Computed values

| compound | space group | case | functional | remark | result | lab value |
|---|---|---|---|---|---|---|
| Sc<sub>2</sub>Se<sub>2</sub>Te | No. 166 | - | DFT-LDA | doubtful: it includes the strain energy of another functional's geometry | formation enthalpy -1.46 eV atom⁻¹ | - |
| WMoS2Se2 | P-6m2 | - | MACE-MPA-0+D3(BJ) (machine-learned potential) | - | polycrystalline shear modulus in the Voigt-Reuss-Hill approximation 38.53 GPa; VRH-averaged elastic modulus E 95.56 GPa; elastic stiffness coefficient c<sub>11</sub> 237.1 GPa; elastic stiffness coefficient c<sub>12</sub> 51.93 GPa; elastic stiffness coefficient c<sub>13</sub> 13.44 GPa; elastic stiffness coefficient c<sub>33</sub> 56.83 GPa | - |
| Ru3NiCuAl3 | Amm2 | +0.5% biaxial strain in the (001) plane | r2SCAN meta-GGA | - | density of states within about 0.2 eV of the Fermi energy 0.893 states/eV per atom | - |
| Sr<sub>3</sub>Co<sub>4</sub>Ga<sub>4</sub> | No. 217 | - | DFT (PBE) | - | magnetic moment per atom 0.15 μ_B/atom | - |
| Cs<sub>2</sub>NaAuCl<sub>6</sub> | No. 139 | - | DFT (PBEsol) | doubtful: it includes the strain energy of another functional's geometry | formation enthalpy -1.32 eV atom⁻¹ | - |
| HfZrSi2O8 | Pmmm | on the lattice of HfTiSi2O8 | HSE06 hybrid DFT | - | calculated smallest direct gap 3.628 eV | - |
| ordered W<sub>0.75</sub>Mo<sub>0.25</sub>Ge<sub>0.75</sub>Si<sub>1.25</sub> | No. 8 | uniaxial strain ε = -1.6% along [001] | DFT (PBE) | - | density of states within about 0.4 eV of the Fermi energy 0.187 states/eV per atom; total energy per atom referenced to zero strain 4.893 meV per atom; uniaxial stress (tension positive) -6.784 GPa | - |
| TiO2 | P42/nmc | - | MACE-MPA-0 (machine-learned potential) | doubtful: the cell is unstable against strain in DFT | elastic stiffness coefficient c<sub>11</sub> 51.49 GPa; elastic stiffness coefficient c<sub>12</sub> 420.4 GPa; elastic stiffness coefficient c<sub>13</sub> 36.61 GPa; elastic stiffness coefficient c<sub>33</sub> 83.24 GPa; elastic stiffness coefficient c<sub>44</sub> -153.2 GPa | - |
| gamma-MgH2 | Pbcn | started as Pbcn | LDA (VWN) | doubtful: it includes the strain energy of another functional's geometry | energy difference ΔE vs. the rutile-type polymorph -2.58 meV per atom | - |
| HfO2 | P42/nmc | -2% biaxial strain in the (001) plane | DFT (PBE) | - | lowest q = 0 optical phonon frequency ν<sub>opt</sub> (minus sign if imaginary) 91.45 cm⁻¹; average high-frequency dielectric constant 5.010; static refractive index n(0) averaged over directions 2.238; birefringence Δn (n<sub>e</sub> − n<sub>o</sub>) -0.076 | unstrained HfO2 (phase not stated): electronic permittivity = 4 (refractive index squared), refractive index = 1.95 (infrared) |
| VLuB₄ | Pbam, No. 55 | - | DFT (PBE) | - | magnetic moment per atom 0.00 μ_B/atom | - |
| Sn<sub>3</sub>SSe<sub>5</sub> | - | 2D slab | DFT (PBE) | doubtful | VBM depth below vacuum 6.18 eV | - |